First-principles data

When YRh₄NiGa₂ (No. 123) is calculated with PBEsol+DMFT, the largest long-lived d-shell local moment in the paramagnetic state is 0.643 μB and the maximum equal-time d-shell moment is 1.191 μB.
When the (100) surface of Sr2Ga3 (Fdd2) (15.6 Å film) is calculated with DFT (PBEsol), the surface energy γ is 0.77 J m-2.
When Fe substituting for Sc in CrB-type ScSi (Cmcm) (1 in 14) is calculated with r2SCAN meta-GGA, the substitution energy E_sub is 2.69 eV.
When a thin (100)-oriented layer of Pt₈Al (≈8-Å-thick layer, film plane {110} in the underlying cubic frame, outermost Pt exchanged for Ni) is calculated with HSE06 hybrid DFT, the magnetic moment per atom is 0.44 Bohr magnetons per atom.
We ran HSE06 hybrid DFT on the (100) surface of Ta4MoC4 (I4/m) (10.4 Å film) (remark: doubtful: it includes the strain energy of another functional's geometry) and found that its surface energy γ is 2.87 J m-2.
We ran DFT (PBEsol) on a (100)-oriented LaFeGe₃ surface (No. 107) (d_slab = 6.5 Å) and found that its work function is 4.01 eV.
We ran PET-OMAD-S (machine-learned potential) on Cd₂Si₂As₃P (No. 5) and found that its aggregate shear-wave velocity VS is 2.605 km/s and its Debye temperature from elastic constants is 304.5 K.
We ran DFT (PBEsol) on Cu_In (11-fold site) in Ni₂In₃ (No. 164) (site fraction 1/18) (remark: doubtful: the average over energy may be far from the value at the Fermi level itself, and can even change the other way) and found that its average DOS within approximately ±0.4 eV of the Fermi level is 0.380 states/eV per atom.